DFT results

| formula | symmetry | method | result |
|---|---|---|---|
| Y2Zn2InAl | Cm, no. 8 | r2SCAN | main component V_zz of the EFG tensor at In 10.8 ×10²¹ V/m²; EFG asymmetry parameter η at the In site 0.17; absolute value of the nuclear quadrupole coupling constant of indium 201 MHz; maximum indium nuclear quadrupole resonance (NQR) frequency 33.5 MHz; main component V_zz of the EFG tensor at Al 2.45 ×10²¹ V/m²; EFG asymmetry parameter η at the Al site 0.02 |
| RbSnSe2S | P-1, no. 2 | r2SCAN+rVV10 | main component V_zz of the EFG tensor at S -11.2 ×10²¹ V/m²; EFG asymmetry parameter η at the S site 0.98; absolute value of the nuclear quadrupole coupling constant of sulfur 18.8 MHz; maximum sulfur nuclear quadrupole resonance (NQR) frequency 10.8 MHz |
| ZnRh3O6 | Cmmm, no. 65 | r2SCAN | main component V_zz of the EFG tensor at Zn 12.0 ×10²¹ V/m²; EFG asymmetry parameter η at the Zn site 0.05; absolute value of the nuclear quadrupole coupling constant of zinc 35.4 MHz; maximum zinc nuclear quadrupole resonance (NQR) frequency 10.6 MHz |
| HfZr3Nb8 | R3m, no. 160 | r2SCAN | main component V_zz of the EFG tensor at Hf 0.94 ×10²¹ V/m²; EFG asymmetry parameter η at the Hf site 0.00; absolute value of the nuclear quadrupole coupling constant of hafnium 77.0 MHz; maximum hafnium nuclear quadrupole resonance (NQR) frequency 16.5 MHz |